DFT results

1. BeHg3Te4 (space group Amm2), Bi incorporated on the Te sublattice (next to 1 Be and 3 Hg), site fraction 1/16: r2SCAN meta-GGA substitution energy 1.34 eV